According to MACE-MPA-0 (machine-learned potential), AgAu2Ni in Cm has a bulk modulus K of 123 GPa.
According to DFT-r2SCAN, Ca2O3Ta in C2/m has an E_f of -2.5 eV atom⁻¹.